First-principles data

Pd2W (#71) was studied in OFR2, where its ΔEf equals -0.08 eV/atom. Within r²SCAN+SOC, Ba2SrIn (P4/mmm) is found to have a ΔEf of -0.30 eV/atom. ZnNbSc2 (#123) was studied in DFT-r2SCAN, where its ΔEf equals -0.12 eV/atom. Pb2SrF6 (#71) was studied in SevenNet-0 (machine-learned potential), where its ΔEf equals -2.89 eV/atom. SnHf2Mg (#123) was studied in SCAN (remark: doubtful: it includes the strain energy of another functional's geometry), where its ΔEf equals -0.24 eV/atom. AlRhPt2 (#123) was studied in DFT-PBEsol, where its ΔEf equals -0.64 eV/atom. SnC2N2S2 (#2) was studied in DFT-r2SCAN (remark: doubtful: it includes the strain energy of another functional's geometry), where its ΔEf equals 0.07 eV/atom. Ag2SiTe3 (P21/c) was studied in DFT (LDA) (remark: doubtful: it includes the strain energy of another functional's geometry), where its ΔEf equals 0.00 eV/atom. Within MACE-MPA-0+D3(BJ) (machine-learned potential), Al2S2BrI (#25) is found to have a ΔEf of -1.17 eV/atom. Within DFT-r2SCAN, TaRb3S2Se2 (#42) is found to have a ΔEf of -1.42 eV/atom. Within DFT-PBEsol, NiCu3 (Pmmm) is found to have a ΔEf of 0.01 eV/atom. In2Sn2Te5 (#8) was studied in DFT-PBEsol, where its ΔEf equals -0.23 eV/atom. Within DFT-HSE06, Hg4SSe2Te (#115) is found to have a ΔEf of -0.28 eV/atom. SnTaCu (#194) was studied in DFT-PBEsol, where its ΔEf equals 0.09 eV/atom. Within DFT-r2SCAN, Na2InAlSe4 (I-4) is found to have a ΔEf of -1.12 eV/atom. Within TM, Hg2OTe (#122) is found to have a ΔEf of -0.13 eV/atom.